formula & space group & system & functional & remark & result \\
\hline
monoclinic HfO2 & P21/c & interstitial H next to interstitial N, net spin 1 μB at charge +1 and 0 μB at charge 0, in a metastable form at charge 0 & HISS + one-dimensional multiphonon theory with HSE06 coupling & one charge is never the lowest (negative U); other routes probably dominate; such values missed their lab check badly, and real capture can be far faster & direct multiphonon capture cross-section at 300 K (electron capture at charge +1) 1.4e-22 cm² \\
amorphous SiO$_{2}$ with 4.1 OH/nm² & - & band of the antisymmetric C-H stretch of CH3 bonded to N (the higher in wavenumber of 2 such; one mode per cell) at the reacting site before the step O-H* + O-SiMe2(NMe2)* → (O)2SiMe2* + HNMe2 (earlier: SiMe2(NMe2)2 binds at O-H and loses NMe2 as HNMe2), 1.5 nm² per periodic cell & DFT (PBEsol) & such values missed their lab check in r2SCAN+rVV10; one small patch, and a learned potential made the glass & harmonic wavenumber 3040 cm-1 \\
F⁻ production by DEA to gas-phase SiF2I2 with SiFI2 as the neutral fragment & - & - & B2GP-PLYP-D3(BJ)//ωB97X-D3(BJ) & not checked against measurements & thermochemical threshold energy at 0 K 3.01 eV \\
gas-phase dissociative electron attachment e⁻ + InCl2(OMe) → InCl(OMe)⁻ + Cl & - & - & CCSD(T)//ωB97X-D3(BJ) & not checked against measurements & thermochemical threshold energy at 0 K 0.70 eV \\
cubic zinc sulfide (ZnS) & No. 216 & decohesion between adjacent (111) planes, interlayer spacing 2.34 Å at the cut, Zn termination on one face and S on the other & HSE06 on r2SCAN geometries & not checked against measurements; may depend on the slab's thickness & relaxed work of separation (both faces together, in the 1×1 cell) 3.22 J/m² \\
an isolated pair of neutral Te and Xe atoms & - & lowest electronic state found, relative to the separate atoms & scalar-relativistic LDA & not checked against measurements & interaction energy (0.8 Å apart) 792.2 eV; interaction energy (0.9 Å apart) 508.7 eV; interaction energy (1 Å apart) 329.5 eV; interaction energy (1.1 Å apart) 219.2 eV; interaction energy (1.2 Å apart) 149.6 eV; interaction energy (1.3 Å apart) 103.9 eV \\
the reaction CCHCH(O)CHCCC* → CCHCH(O)CHCC* + C* on Ru(10-11) & - & - & r2SCAN+rVV10//rev-vdW-DF2 & not checked against measurements & reaction energy (each species adsorbed separately) -0.91 eV \\
cubic gallium arsenide (GaAs) & No. 216 & C replacing As at a full screw dislocation, Burgers vector 1/2⟨110⟩, line along ⟨110⟩, core structure: glide set, reconstructed with a double period, one defect per 16.0 Å of line & HSE06 on r2SCAN geometries & not checked against measurements & most stable charge state (at the core, Fermi level at mid-gap) -1 e; most stable charge state (in the bulk, Fermi level at mid-gap) -1 e; transition level above the bulk valence band (+1/-1, at the core) 0.38 eV \\
a free-standing (111) film of 5 cation layers cut from monoclinic (P21/c) Hf0.5Zr0.5O2 & - & Hf and Zr in alternate planes, with 6 H2O taken up on each face per 49 Å² cell & PBEsol on r2SCAN+rVV10 geometries & not checked against measurements; some molecules are loosely bound and turn easily; sensitive to the arrangement of H & magnitude of the difference between its faces' vacuum levels 0.04 eV \\
wurtzite InN & P63mc & interstitial Mg, with the pure elements as reservoirs & r2SCAN with HSE06 band edges & an unsure finite-size correction; a lower state may be missing; not checked against measurements & formation energy with Fermi level in mid gap -1.17 eV; most stable charge with Fermi level in mid gap 2 e \\
non-crystalline In–Ga–Zn oxide with [In]:[Ga]:[Zn] = 1:2:1 & - & O vacancy holding one H (charge 0; as H on metal; the missing O was bonded to 1 In and 2 Zn; nearest metals Zn at 1.8 Å, Zn at 1.8 Å, In at 2.6 Å, Ga at 3.3 Å and Ga at 3.7 Å) & LAK on r2SCAN geometries & not checked against measurements; a learned potential made the glass; this form is never the stable one in HSE06 & standard deviation of the whole ESR pattern from In, Ga and H hyperfine splittings 883.3 mT; standard deviation of the whole ESR pattern from In, Ga and H hyperfine splittings (without the nucleus that adds most) 6.0 mT; participation ratio of the spin (as a share of a cell of about 170 atoms) 0.026 \\
the aqueous cleavage of the Si-O bond of Si(OH)F2-OSiH3 (a cluster model of SiO2) by water (helped by acetic acid) & - & 3 further explicit waters, etchant at 1 mol/L, associative path & ωB97M-V/C-PCM//B3LYP-D4 & this method missed its lab check; in ωB97M-V/SMD it lies below a neighboring minimum, so is no barrier from that side & Gibbs energy of the fourth transition state relative to the separated reactants (Si-O breaks, 25 °C) 39.9 kJ/mol \\
MgO:Be (rock salt, 1 Be_Mg in 16 f.u.) & - & (111) film clamped to the lattice of TiN, space group Cm, pseudocubic axes a ≤ b ≤ c, single domain at 0 K and fixed strain & DFT (PBEsol) & the same calculation in r2SCAN+rVV10 missed its lab check; r2SCAN+rVV10 misses the rise in permittivity seen in real (Be,Mg)O films & lowest principal static permittivity 10.3; middle principal static permittivity 10.3; highest principal static permittivity 11.0 \\
CH$_{3}$CH$_{2}$CH$_{2}$CH$_{2}$* → CH$_{3}$CH$_{2}$CH$_{2}$CH* + H* on Ni(111) & - & - & harmonic transition-state theory on rev-vdW-DF2 & this method missed its lab check on barriers & log10 of the forward rate constant in s⁻¹ (200 °C) 9.2; log10 of the forward rate constant in s⁻¹ (300 °C) 9.9; log10 of the forward rate constant in s⁻¹ (400 °C) 10.4; log10 of the backward rate constant in s⁻¹ (300 °C, per site at unit coverages) 7.4 \\
amorphous InGaZnO$_{4}$ with 6.9 OH/nm² & - & reaction O-H* + O-SiH3* → (O)2SiH2* + H2 (later ligand exchange; following O-H* + SiH3(NiPr2) → O-SiH3* + HNiPr2; the grafted Si is bonded to one O of the surface), in-plane supercell area 1.16 nm² & RPBE//r2SCAN+rVV10 & not checked against measurements; may be largely strain; one patch of a glass that a learned potential made & reaction energy (to the separated products) -0.62 eV; reaction energy (to the adsorbed products, before desorption) -0.56 eV; desorption energy of the gaseous product -0.05 eV \\
tetragonal calcium gold germanide (CaAu$_{2}$Ge$_{2}$) & No. 139 & crystal structure from r2SCAN & DFT (PBEsol) & - & product ρλ of resistivity and mean free path (constant mean free path, along a) 17.6 ×10⁻¹⁶ Ω m²; product ρλ of resistivity and mean free path (constant mean free path, along c) 10.1 ×10⁻¹⁶ Ω m²; product ρλ of resistivity and mean free path (constant mean free path, from the conductivity's mean over directions) 14.1 ×10⁻¹⁶ Ω m² \\